When tetragonal VZn2Se4 (I-4) is calculated with DFT (PBEsol), the mean atomic volume is 23.2 Å3/atom.

We ran DFT (r2SCAN) on tetragonal Ru5Nb3Ti2 (P4/mmm) (strained +3% in shear between [001] and [110]) and found that its electronic DOS in a window of about ±0.2 eV centered on the Fermi energy is 0.870 states/eV per atom, its E_strained − E_unstrained is 3.337 meV per atom and its shear stress τ is 2.395 GPa.

When Ru5Mn3 (I4/mmm) is calculated with DFT (r2SCAN) (remark: not the ground state; doubtful), the magnetic moment is 0.87 μ_B/atom.

When Zn3Hg5S8 (Pm) is calculated with DFT (r2SCAN), the electron effective mass m* is 0.08 m_0.

We ran DFT (PBEsol) on orthorhombic Al3CoTi2 (Cmmm) and found that its electronic DOS in a window of about ±0.2 eV centered on the Fermi energy is 0.904 states/eV per atom, its spin polarisation of the electronic states near the Fermi level is -15.74 %, its maximum local spin moment is 0.752 Bohr magnetons, its MCA energy (positive for easy-axis anisotropy) is 0.009 meV per atom, its magnetocrystalline anisotropy constant K (K > 0 for an easy axis) is 0.104 MJ/m³ and its orbital magnetic moment μ_L of the most magnetic species is 0.057 Bohr magnetons.

When tetragonal MoSrNO2 (P4/mmm) is calculated with PBEsol+DMFT, the calculated electronic band gap is 0.00 eV.

We ran vdW-DF3-opt2 on C16H12O2Se9 (P-1) and found that its mean atomic volume is 13.6 Å3/atom.

When tetragonal CrMo8 (I4/mmm) is calculated with hybrid DFT (HSE06), the mean atomic volume is 15.0 Å3/atom.